DFT results

| compound | space group | functional | states at the Fermi level per eV per atom of its element (V 3d) | states at the Fermi level per eV per atom of its element (Al 3p) | states at the Fermi level per eV per atom of its element (N 2p) |
|---|---|---|---|---|---|
| hexagonal V2AlN | P6_3/mmc, #194 | r²SCAN | 0.89 | 0.075 | 0.078 |